aqueous cleavage of the Si-O bond of Si(OSiH3)2(O⁻)-OSiH3 (a cluster model of SiO2 in an alkali) by acid hydrolysis with H3O⁺, 3 further explicit waters, etchant at 1 mol/L, associative path; LC-ωPBE-D3(BJ)/SMD//B3LYP-D4 (remark: this method missed its lab check; the change with temperature is unreliable); common logarithm of the transition-state theory (TST) rate per bond per second in 1 molar etchant at 80 °C: 2.6; common logarithm of the transition-state theory (TST) rate per bond per second in 1 molar etchant at 160 °C: 4.1
aqueous cleavage of the Sn-O bond of Sn(CH3)2(OH)-OSn(OH)2CH3 (a cluster model of a tin-oxo resist) by acid hydrolysis with H3O⁺, 3 further explicit waters, etchant at 1 mol/L, hydrolysis; PBE0-D3(BJ)/SMD//B3LYP-D4 (remark: this method missed its lab check; the change with temperature is unreliable; rough, as its top isn't a saddle; the metal has fewer neighbors than in many solids, so may react far more easily than its film; the metal may hold too few waters; ωB97M-V's barriers on metals are below measured ones; forms with a further bridge, which can be much lower, were left out); common logarithm of the transition-state theory (TST) rate per bond per second in 1 molar etchant at 80 °C: 7.7; common logarithm of the transition-state theory (TST) rate per bond per second in 1 molar etchant at 160 °C: 8.8
aqueous cleavage of the Si-Si bond of SiH-Si at a corner of a ten-atom cage cut from silicon and capped with H, as on a (111) face (a cluster model of silicon) by F⁻ with NH4⁺, 3 further explicit waters, etchant at 1 mol/L, its parts already together, direct path with no adduct; LC-ωPBE-D3(BJ)/SMD//B3LYP-D4 (remark: this method missed its lab check; the change with temperature is unreliable; rough, as its top isn't a saddle; B3LYP-D4 and ωB97M-V disagree, so the saddle may be misplaced); log10 of the per-bond transition state theory rate in s⁻¹ at 80 °C with 1 M preformed etchant complex: -9.0
the aqueous cleavage of the In-As bond of In(OH)2(H2O)-AsH2 (a cluster model of InAs) by water, 1 further explicit water, in pure water, hydrolysis; DLPNO-CCSD(T)/CBS//B3LYP-D4 plus ωB97M-V/SMD solvation (remark: this method missed its lab check; the change with temperature is unreliable; the metal has fewer neighbors than in many solids, so may react far more easily than its film; the metal may hold too few waters; ωB97M-V's barriers on metals are below measured ones); lg(k/s⁻¹) per bond from Eyring theory in pure H2O at 80 °C: -5.2; lg(k/s⁻¹) per bond from Eyring theory in pure H2O at 160 °C: -3.3
H3PO4-mediated Si–O bond hydrolysis in Si(OH)3–OSiH3 (SiO2 cluster model) in water, 3 further explicit waters, etchant at 1 mol/L, associative path; ωB97M-V/SMD//B3LYP-D4 (remark: this method missed its lab check); common logarithm of the transition-state theory (TST) rate per bond per second in 1 molar etchant at 25 °C: -1.7; common logarithm of the per-bond second-order rate constant k2 in L mol⁻¹ s⁻¹ (Eyring theory, 25 °C, infinite dilution): -1.7
reaction in which Br2 in water oxidizes the aluminum–arsenic bond of the AlAs model cluster AlCl2(H2O)-AsH2, 3 further explicit waters, etchant at 1 mol/L, multistep oxidation; ωB97M-V/C-PCM//B3LYP-D4 (remark: this method missed its lab check; the change with temperature is unreliable; rough, as its top isn't a saddle; the metal has fewer neighbors than in many solids, so may react far more easily than its film; the metal may hold too few waters; ωB97M-V's barriers on metals are below measured ones); common logarithm of the transition-state theory (TST) rate per bond per second in 1 molar etchant at 80 °C: 10.5
the aqueous oxidation of the Si-C bond of Si(OH)2F-CH3 (a cluster model of a low-k organosilicate) by H2O2 with F⁻, 3 further explicit waters, etchant at 1 mol/L, its parts already together, multistep oxidation; LC-ωPBE-D3(BJ)/SMD//B3LYP-D4 (remark: this method missed its lab check; the change with temperature is unreliable); log10 of the per-bond transition state theory rate in s⁻¹ at 80 °C with 1 M preformed etchant complex: -13.6
H3PO4 attack on a SiF3-OSi(OH)3 cluster representing SiO2 with Si–O bond rupture in aqueous medium, 2 further explicit waters, etchant at 1 mol/L, associative path; PBE0-D3(BJ)/SMD//B3LYP-D4 (remark: this method missed its lab check; the change with temperature is unreliable; a lower path may exist); common logarithm of the transition-state theory (TST) rate per bond per second in 1 molar etchant at 80 °C: 3.7; common logarithm of the transition-state theory (TST) rate per bond per second in 1 molar etchant at 160 °C: 3.3
the aqueous oxidation of the Si-H bond of SiH2(OH)-H by H2O2, 3 further explicit waters, etchant at 1 mol/L, multistep oxidation; LC-ωPBE-D3(BJ)/SMD//B3LYP-D4 (remark: this method missed its lab check; the change with temperature is unreliable); common logarithm of the transition-state theory (TST) rate per bond per second in 1 molar etchant at 80 °C: -7.5
the aqueous oxidation of the Ge-Si bond of Ge(SiH3)(OH)2-SiH3 (a cluster model of SiGe) by H2O2, 1 further explicit water, etchant at 1 mol/L, multistep oxidation; ωB97M-V/C-PCM//B3LYP-D4 (remark: this method missed its lab check; ωB97M-V's barriers for Ge and SiGe are far above those from measured etch rates); common logarithm of the transition-state theory (TST) rate per bond per second in 1 molar etchant at 25 °C: -3.0
SiH(GeH3)2-GeH3 + HF2⁻ + NH4⁺ reaction (aqueous, Si-Ge cleavage, SiGe cluster model), 3 further explicit waters, etchant at 1 mol/L, its parts already together, associative path; ωB97M-V/C-PCM//B3LYP-D4 (remark: this method missed its lab check; the change with temperature is unreliable; ωB97M-V's barriers for Ge and SiGe are far above those from measured etch rates); log10 of the per-bond transition state theory rate in s⁻¹ at 80 °C with 1 M preformed etchant complex: -3.5
breaking of the Si-C bond of SiF3-CH=CH2 by the HF2⁻ anion in aqueous solution (cluster model of an as-deposited or plasma-exposed low-k film), 3 further explicit waters, etchant at 1 mol/L, associative path; LC-ωPBE-D3(BJ)/SMD//B3LYP-D4 (remark: this method missed its lab check; the change with temperature is unreliable); common logarithm of the transition-state theory (TST) rate per bond per second in 1 molar etchant at 80 °C: -1.4
HF2⁻ attack on a SiH2(GeH3)-GeH3 cluster representing SiGe with Si–Ge bond rupture in aqueous medium, 4 further explicit waters, etchant at 1 mol/L, associative path; ωB97M-V/C-PCM//B3LYP-D4 (remark: this method missed its lab check; the change with temperature is unreliable; ωB97M-V's barriers for Ge and SiGe are far above those from measured etch rates); common logarithm of the transition-state theory (TST) rate per bond per second in 1 molar etchant at 80 °C: -0.8
HF attack on a Si(GeH3)(OH)2-GeH3 cluster representing SiGe with Si–Ge bond rupture in aqueous medium, 1 further explicit water, etchant at 1 mol/L, associative path; ωB97M-V/C-PCM//B3LYP-D4 (remark: this method missed its lab check; the change with temperature is unreliable; ωB97M-V's barriers for Ge and SiGe are far above those from measured etch rates); common logarithm of the transition-state theory (TST) rate per bond per second in 1 molar etchant at 80 °C: -0.9
ZrF3-OSi(OH)3 + OH⁻ reaction in water (Zr–O bond breaking, Zr silicate cluster model), 3 further explicit waters, etchant at 1 mol/L, hydrolysis; r2SCAN-D4/SMD//B3LYP-D4 (remark: this method missed its lab check; the change with temperature is unreliable; the metal has fewer neighbors than in many solids, so may react far more easily than its film; the metal may hold too few waters; ωB97M-V's barriers on metals are below measured ones; forms with a further bridge, which can be much lower, were left out); common logarithm of the transition-state theory (TST) rate per bond per second in 1 molar etchant at 80 °C: 6.8
aqueous cleavage of the Si-C bond of Si(OH)2-CH2 in the ring Si(OH)2CH2(SiH2CH2) (a cluster model of SiC or SiCO) by HF2⁻, 3 further explicit waters, etchant at 1 mol/L, associative path; r2SCAN-D4/SMD//B3LYP-D4 (remark: this method missed its lab check; the change with temperature is unreliable); common logarithm of the transition-state theory (TST) rate per bond per second in 1 molar etchant at 80 °C: 1.0
aqueous scission of the scandium–oxygen bond in Sc(OH)F(H2O)-OSc(OH)2(H2O) (a molecular model for Sc2O3) by HF in the presence of H3O⁺, 3 further explicit waters, etchant at 1 mol/L, its parts already together, a path on which the metal first binds the new group; LC-ωPBE-D3(BJ)/SMD//B3LYP-D4 (remark: this method missed its lab check; another path, with a much lower barrier, may be taken instead; the metal has fewer neighbors than in many solids, so may react far more easily than its film; the metal may hold too few waters; ωB97M-V's barriers on metals are below measured ones; forms with a further bridge, which can be much lower, were left out); log10 of the per-bond transition state theory rate in s⁻¹ at 25 °C with 1 M preformed etchant complex: 5.1
the aqueous cleavage of the Si-O bond of SiH(GeH3)2-OH (a cluster model of SiGe) by F⁻, 3 further explicit waters, etchant at 1 mol/L, associative path; PBE0-D3(BJ)/SMD//B3LYP-D4 (remark: this method missed its lab check; the change with temperature is unreliable; rough, as its top isn't a saddle); common logarithm of the transition-state theory (TST) rate per bond per second in 1 molar etchant at 80 °C: -2.1
wet-chemical oxidation of the Ge–Ge bond in the germanium model GeH2(GeH3)-GeH3 with aqueous H2O2 as the oxidant, 4 further explicit waters, etchant at 1 mol/L, one-step oxidation; ωB97M-V/C-PCM//B3LYP-D4 (remark: this method missed its lab check; the change with temperature is unreliable; ωB97M-V's barriers for Ge and SiGe are far above those from measured etch rates); common logarithm of the transition-state theory (TST) rate per bond per second in 1 molar etchant at 80 °C: -13.5
aqueous cleavage of the Si-Si bond of SiH(OSiH3)(SiH3)-SiH3 (a cluster model of silicon's native oxide) by water (helped by NH3), 3 further explicit waters, etchant at 1 mol/L, associative path; ωB97M-V/C-PCM//B3LYP-D4 (remark: this method missed its lab check; the change with temperature is unreliable); common logarithm of the transition-state theory (TST) rate per bond per second in 1 molar etchant at 80 °C: 2.2
aqueous-phase hydrolysis of the Zr-O linkage by H3O⁺ in the Zr(OH)3-OZr(OH)3 cluster representing ZrO2, 1 further explicit water, etchant at 1 mol/L, hydrolysis; LC-ωPBE-D3(BJ)/SMD//B3LYP-D4 (remark: this method missed its lab check; the change with temperature is unreliable; a structure keeps a stray imaginary mode; the metal has fewer neighbors than in many solids, so may react far more easily than its film; the metal may hold too few waters; with so few waters the barrier may be far off; ωB97M-V's barriers on metals are below measured ones; forms with a further bridge, which can be much lower, were left out); common logarithm of the transition-state theory (TST) rate per bond per second in 1 molar etchant at 80 °C: 5.2; common logarithm of the transition-state theory (TST) rate per bond per second in 1 molar etchant at 160 °C: 6.5